Calculations on a sheet of MoReS4 in Pm (2 layers) with GGA-PBE yield a density of electronic states g(E) within roughly 0.2 eV on either side of the Fermi level of 0.485 states/eV per atom.

With rev-vdW-DF2, we obtain for In2TeSe in P3m1, #156 a heat of formation of -0.37 eV per atom.

With GGA-PBEsol, we obtain for a (001)-oriented film of NiTaB2 (about 8 Å thick, with Pt for the outermost Ni) a ⟨dNN⟩ of 1.980 Å, a thickness excluding van der Waals radii of 6.976 Å and a nearest-neighbor distance between a substituted site and the rest of the film of 2.164 Å.

Calculations on a (100)-oriented Si3CGe2 surface in I-4m2, #119 (3.6 Å film) with GGA-PBEsol yield an ionization potential (IP) of 4.26 eV.

Calculations on WGeSi in I4mm, #107 with PET-OMAD-S (machine-learned potential) yield a lowest zone-center optical phonon frequency (negative if imaginary) of 183.3 cm^-1.

Calculations on a (110)-oriented NiCo2FeB2 surface in Fmm2, #42 (7.2 Å film) with optB86b-vdW (remark: doubtful: it includes the strain energy of another functional's geometry) yield a surface energy of 2.85 J/m².

With r²SCAN+D3(BJ), we obtain for Hf on the Sc site in AgScP2S6 in P-31c, #163 (1 in 4) (remark: doubtful) a calculated widest band gap in the vicinity of the Fermi level of 1.742 eV.

With PBE0@PBE, we obtain for the (001) surface of GeSiO4 in P-421m (11.1 Å film) an ionization potential (IP) of 8.08 eV.